Computed values

Calculations on the adsorbed CH3NH species on the N-terminated (10-11) facet of ε-phase TaN with rev-vdW-DF2 yield a shortest interfacial N–Ta bond, adsorbate N to surface Ta of 2.13 Å, a C–H bond length in the adsorbate of 1.10 Å, a C–N bond length in the adsorbate of 1.48 Å and a N–H bond length in the adsorbate of 1.03 Å.